Simulation summary

YBaCuFeO₅ (P4mm), -1% [001] uniaxial strain
functional: PBEsol
remark: not the ground state
atomic volume: 12 A^3/atom

PtPdCoNi₃ (R3m)
functional: r2SCAN+rVV10
atomic volume: 12 A^3/atom